Calculated properties

With transition-state theory on rev-vdW-DF2//r²SCAN+rVV10, we obtain for the reaction H* + H* → H2(g) (recombinative desorption) at two neighbouring top atoms (Si-H and Si-H) on Si(111)-H surface (1.15 nm² surface cell) (remark: r2SCAN+rVV10 missed its lab check on barriers) a log10(k/s⁻¹) at 400 °C of -2.1, a log10(k/s⁻¹) at 600 °C of 1.6, a log10(k/s⁻¹) at 800 °C of 3.9 and a log10(k/s⁻¹) at 1000 °C of 5.5. Calculations on the N-terminated rock-salt TaN(111) / MnP-type NiSi(010) junction (lower crystal first, 10:3 ratio of surface cells, max. strain 1.7%, 7° between close-packed directions of adjacent crystals) with r2SCAN meta-GGA (remark: an idealized interface) yield an interlayer spacing (between the lower TaN and the upper NiSi) of 1.72 Å, a minimum interatomic distance d_min(N–Si) from the lower TaN slab to the upper NiSi slab of 1.77 Å, a minimum interatomic distance d_min(N–Ni) from the lower TaN slab to the upper NiSi slab of 1.90 Å, a minimum interatomic distance d_min(Ta–Si) from the lower TaN slab to the upper NiSi slab of 2.90 Å and a minimum interatomic distance d_min(Ta–Ni) from the lower TaN slab to the upper NiSi slab of 2.95 Å. Calculations on polar Pca2₁ HfO₂ containing Mn on 6.25% of cation sites together with compensating O-site vacancies on 3.12% of O sites (all stresses relaxed to zero, one SQS model Hf₃₀Mn₂O₆₂, homogeneous (not domain-wall) switching with polar and spacer layers swapped) with r²SCAN+rVV10 yield a volume per cation site at the transition state of 33.24 Å^3 and a calculated energy gap (at the transition state) of 2.49 eV. Calculations on GaN:B (6.25 cat%), layered hexagonal structure with the layers fixed flat (stress-free, Ga₄₅B₃N₄₈ SQS supercell, one configuration) with r²SCAN+rVV10 yield an average effective coordination number of Ga of 3.4, an average bond length of Ga of 1.913 Å, an average effective coordination number of B of 3.0, an average bond length of B of 1.513 Å, an average effective coordination number of N of 3.0 and an average bond length of N of 1.839 Å. Calculations on Ti₅P₃ (No. 62) with rev-vdW-DF2 (remark: not checked against measurements) yield a harmonic formation enthalpy at 298 K relative to solid Ti and black P of -1.168 eV atom⁻¹. With r²SCAN+rVV10//rev-vdW-DF2, we obtain for the reaction of adsorbed MoF₆ with adsorbed H to give adsorbed MoF₅ and adsorbed HF on Mo(110) pre-covered with 5.3 H atoms per nm² (surface cell area 1.12 nm²) (remark: the same calculation in rev-vdW-DF2 missed its lab check on clean surfaces' barriers; only an estimate, as no saddle converged; further bonds break past the saddle) a ΔE‡ from the separately adsorbed reactants of 0.90 eV. Calculations on Mg replacing Si in zinc blende Ge₀.₅Si₀.₅ with r²SCAN with HSE06 band edges yield a lower end of the stable charge-state range of -2 e. With ωB97M-V/SMD//B3LYP-D4 with no outer waters, we obtain for the aqueous conversion of [Fe(CN)(H2O)5]²⁺ (octahedral, sextet, ligand bound by 1 C) to [Fe(HCN)(OH)(H2O)5]²⁺ (pentagonal bipyramidal, sextet, ligand bound by 1 N, protonated at C) (balanced by liquid water; ligand, in any protonation state: cyanide) (remark: not checked against measurements) a standard free energy change ΔG° at 25 °C of 19.8 kJ mol⁻¹. Calculations on an O atom (neighbours In at 2.11 Å (which has 7 O), In at 2.13 Å (5 O), In at 2.17 Å (4 O), In at 2.27 Å (7 O); 2.96 Å from the defect) at an O vacancy (charge +1; the missing O was bonded to 3 In and 1 Ga; nearest metals In at 2.1 Å, In at 2.2 Å, In at 2.5 Å, Ga at 3.2 Å and Ga at 3.2 Å) in amorphous In-Ga mixed oxide with a molar In-to-Ga ratio of 1:1 with r2SCAN meta-GGA (remark: a learned potential made the glass; this form is never the stable one in HSE06) yield a s-projected atomic spin population (PAW sphere) of 0.008 electrons and a l = 1 projected spin population in the atom's PAW augmentation sphere of 0.055 electrons. Calculations on an O atom (bonded to 4 In; 3.98 Å from the defect) at an O vacancy (charge 0; the missing O was bonded to 3 In; nearest metals In at 1.9 Å, In at 2.5 Å, In at 2.5 Å, In at 3.1 Å and In at 3.3 Å) in amorphous In-Zn mixed oxide with a molar In-to-Zn ratio of 5:1 with LAK on r²SCAN geometries (remark: such values missed their lab check; a learned potential made the glass; it may ionize in a larger cell) yield a ¹⁷O NMR quadrupolar coupling parameter C_Q of -1.39 MHz. Calculations on the reaction SnH₂Br(g) + e⁻ → SnHBr⁺(g) + H⁻(g) + e⁻ with CCSD(T)//ωB97X-D3(BJ) (remark: not checked against measurements) yield a thermodynamic threshold energy at 0 K of 9.84 eV. With B2GP-PLYP-D3(BJ)//ωB97X-D3(BJ), we obtain for gaseous TiMeCl⁻ (doublet, anion of: chloro(methyl)titanium) (remark: a ground state's spin is unsure; spin-contaminated) an electronic spin-state splitting E_quartet − E_doublet of 0.04 eV. Calculations on (cyclopentadienyl)tris(dimethylamido)hafnium adsorbed on a full inhibitor layer of pivalic acid (bound by tBuCOOH + OH* → C5H9O2* + H2O; 2.8 per nm²), less one molecule per cell, on a-SiO₂ (4.1 OH/nm²) (1.45 nm² supercell) with transition-state theory on rev-vdW-DF2//r²SCAN+rVV10 (remark: not checked against measurements; one patch of a glass that a learned potential made; the slab has a lower form; with estimated vibrations) yield an activation energy of non-dissociative desorption at 250 °C (Arrhenius) of 0.81 eV, a log10 of the molecular desorption rate constant in s⁻¹ at 150 °C of 9.5, a log10 of the molecular desorption rate constant in s⁻¹ at 250 °C of 11.4 and a log10 of the molecular desorption rate constant in s⁻¹ at 350 °C of 12.6. With transition-state theory on optB88-vdW//r²SCAN+rVV10, we obtain for the reaction Hf(NMe2)4 → HfC8H24N4(H)* (in which the surface's O-H bond parts, with what it took from the surface in brackets; Hf(NMe2)4 = tetrakis(dimethylamido)hafnium) at a full inhibitor layer of hexamethyldisilazane (bound by SiMe3(NHSiMe3) + H* → SiC3H9* + SiC3H11N; 2.5 per nm²), less one molecule per cell, on a-HfO₂ (6.7 OH/nm²) (supercell area 1.19 nm², p_gas = 10 Pa) (remark: not checked against measurements; one patch of a glass that a learned potential made; with estimated vibrations) a log10(k/s⁻¹) from the adsorbed state at 250 °C of 8.0. With r2SCAN meta-GGA, we obtain for an O atom (bonded to 1 In and 2 Ga; 3.28 Å from the defect) at an O vacancy (charge 0; the missing O was bonded to 2 In and 1 Ga; nearest metals In at 1.5 Å, In at 1.8 Å, Ga at 1.9 Å, Ga at 3.5 Å and In at 3.6 Å) in amorphous In-Ga mixed oxide with a molar In-to-Ga ratio of 2:1 (remark: not checked against measurements; a learned potential made the glass; with the core hole its sign may differ) an initial-state chemical shift of the O 1s binding energy from its mean in the defect-free film of 0.05 eV and an initial-state O 1s core-level binding energy shift relative to the same atom in the defect-free structure of -0.02 eV. Calculations on an In atom (bonded to 6 O at 2.07 to 2.41 Å) in amorphous InGaZnO_x (In/Ga/Zn molar ratio 1/3/2) (pristine structure from quench run 2) with r2SCAN meta-GGA (remark: such values missed their lab check, which had only other elements; a learned potential made the glass) yield a quadrupole coupling constant C_Q of ¹¹⁵In of -238 MHz and an electric-field-gradient (EFG) asymmetry η of 0.67. With r²SCAN-D4//ωB97X-D3(BJ), we obtain for the gas-phase silylation Rh(hfac)(CO)2 + Si2H6 → Rh(SiH3)(CO)2 + SiH3OC(CF3)(CHC(CF3)(O)) (hfac: hexafluoroacetylacetonate) (remark: not checked against measurements) a reaction enthalpy ΔHr (298 K) of 81.6 kJ mol⁻¹. With DFT (PBEsol), we obtain for AlN (wurtzite), Sc content 33.3% of cation sites ((0001) film, -1% biaxial strain, one Al₃₂Sc₁₆N₄₈ SQS, single-domain) (remark: not checked against measurements) an elastic stiffness constant C11 of 304 GPa, an elastic stiffness constant C12 of 154 GPa, an elastic stiffness constant C13 of 134 GPa, an elastic stiffness constant C33 of 213 GPa and an elastic stiffness constant C44 of 90 GPa. Calculations on the reaction MoO2(NH2)Br* → MoO2(NH2)* + Br* on Mo/N-terminated β-Mo2N(001) with optB88-vdW//rev-vdW-DF2 (remark: this method puts whole depositions too far uphill) yield an energy of reaction with all species adsorbed separately of 0.22 eV. Calculations on gaseous MoBr2(CO)2 (name: dibromodicarbonylmolybdenum) with binary-encounter-Bethe (BEB) theory on Hartree-Fock orbitals with an ωB97M-V threshold (remark: not checked against measurements; Hartree-Fock's electronic state may differ from DFT's) yield an electron-impact ionisation rate coefficient for Maxwellian electrons at kT = 2 eV of 4.8e-16 m³/s, an electron-impact ionisation rate coefficient for Maxwellian electrons at kT = 3 eV of 3.8e-15 m³/s, an electron-impact ionisation rate coefficient for Maxwellian electrons at kT = 5 eV of 2.4e-14 m³/s and an electron-impact ionisation rate coefficient for Maxwellian electrons at kT = 10 eV of 1.2e-13 m³/s. With B3LYP-D4/C-PCM, we obtain for the second intermediate in the aqueous cleavage of the Si-H bond of Si(OH)3-H by OH⁻ (3 further explicit waters, etchant at 1 mol/L, associative path; at this point: with the bond broken and a new group on the center) a Si–H(leaving group) distance of 4.230 Å. Calculations on a Ga atom (bonded to 4 O at 1.83 to 1.85 Å) in a-InGaZnO₄ obtained at a quenching rate of 3 K ps⁻¹ (pristine structure from quench run 1) with r²SCAN with semicore states (remark: such values missed their lab check; a learned potential made the glass) yield a gallium-71 quadrupolar coupling C_Q of 25.8 MHz. Calculations on interstitial Cu in amorphous Zr₂Al₂O₇ (total cell charge +2, mean over cells of the lowest-energy site) with r2SCAN meta-GGA (remark: a learned potential made the glass) yield a QB(Cu) of 1.15 e and a total magnetisation of 1 μ_B. With ωB97X-D3(BJ), we obtain for gaseous GaF2⁻ (singlet, anion of: gallium difluoride) a Ga partial atomic charge (Hirshfeld) of -0.09 e and a per-atom F Hirshfeld charge of -0.46 e. With r²SCAN+rVV10, we obtain for polar orthorhombic (Pca21) Hf0.5Zr0.5O2 with Se on 3.12% of the anion sites (stress-free, Hf₁₆Zr₁₆O₆₂Se₂ SQS supercell, one configuration) a mass per unit volume of 8.290 g/cc and an effective polar phonon frequency of 290 cm^-1. Calculations on a V_O defect in the Ti₃AlC(001)–m-HfO₂(001)–Ti₃AlC(001) sandwich (within the monoclinic HfO₂ layer, d = 7.5 Å from the electrode's outermost plane, interface 2, 3 Hf neighbours, 7.5×10¹³ cm^-2) with r2SCAN meta-GGA (remark: one site in one model) yield a charge state of the defect when the electrode sets the Fermi level of 0.00 e, a number of electrons transferred from the defect to the electrode (Bader) of 0.00 and a minimum Hf-Hf distance across the vacant site of 3.30 Å. With HISS, we obtain for a Si dangling bond (backed by two Si and one O) near the interface of HfO2/SiO2 on Si(001) (0.6 Å into the Si from interface 1, the upper (001) face of Si against SiO2, total charge 0, reaction: Si-H + H2O → Si-OH + H2) (remark: one path at one site in one model; the products have a lower arrangement; not checked against measurements) a back-reaction barrier, Eb,rev of 1.69 eV. With optB88-vdW//rev-vdW-DF2, we obtain for cyclo[CH(SiH₂)CHCHCHCH](ads) → Cp(ads) + SiH₂(ads) on the Si-terminated (111) surface of C54-TiSi₂ (remark: the same calculation in rev-vdW-DF2 missed its lab check) an ETS − EIS, with the adsorbed reactant as initial state of 0.50 eV. With LDA on rescaled PBEsol geometries, we obtain for the [010] step on the (100) surface of titanium mononitride (TiN) (No. 225) (unreconstructed, monatomic height) (remark: not checked against measurements; fitted to a few narrow terraces) a step-step interaction coefficient A (energy per unit length A/w², terrace width w) of 832 meV Å. With HSE06 hybrid DFT, we obtain for Mg on Si's site next to a vacancy of Si in 4H-SiC (P63mc) (4H polytype, charge +1, spin 3/2, on the quasi-cubic site of Si and the quasi-cubic site of Si, about C1 symmetry, nucleus: Mg with 4 C at 2.10 to 2.49 Å, part of the defect, 3.6 Å from the atom with the most spin) (remark: a state with opposed spins is lower; the ground state is unsure; the isotropic part lacks core polarization) a ²⁵Mg HFC principal component Aii (smallest in magnitude) of 0.98 MHz, an intermediate-magnitude principal value of the ²⁵Mg hyperfine tensor of 3.96 MHz and a largest-magnitude principal value of the ²⁵Mg hyperfine tensor of 4.15 MHz. With harmonic transition-state theory on rev-vdW-DF2, we obtain for the reaction RhH(CO)2* + H* → Rh(CO)2* + H2* on Rh(111) (remark: this method missed its lab check on barriers; the barrier may be too low, as DFT didn't follow the whole path) a log10 of the forward rate constant in s⁻¹ at 200 °C, per site at unit coverages of 3.4, a log10 of the forward rate constant in s⁻¹ at 300 °C, per site at unit coverages of 5.6, a log10 of the forward rate constant in s⁻¹ at 400 °C, per site at unit coverages of 7.1 and a log10 of the reverse rate constant in s⁻¹ at 300 °C, per site at unit coverages of 8.5. Calculations on Cl on Te's site in free-standing monolayer GaTe with HSE06 hybrid DFT (remark: a lower bound, as the guest's own compounds aren't counted; not checked against measurements) yield a neutral defect formation energy (Ga-rich, Cl from Cl₂ gas) of -0.39 eV and a neutral defect formation energy (Te-rich, Cl from Cl₂ gas) of 0.54 eV.